DFT results

With r2SCAN+D3(BJ), we obtain for VPt3Se4Te4 in P3m1, no. 156 (without spin polarization) a mean density of states in a window of roughly ±0.4 eV centred on EF of 0.461 states/eV per atom and an energy difference E − EFM (reference initialized as FM) of 421.4 meV per V atom.
With PBEsol, we obtain for Ti3GaC in Pm-3m, no. 221 a formation energy per atom of -0.69 eV per atom.
Calculations on Rb2NiF5 in P4/mmm, no. 123 (ferromagnetic configuration) with OFR2 yield a maximum local spin moment of 0.861 Bohr magnetons.
With B3PW91, we obtain for In4Al3P6Sb in R3m, no. 160 a calculated minimum direct band gap of 1.512 eV.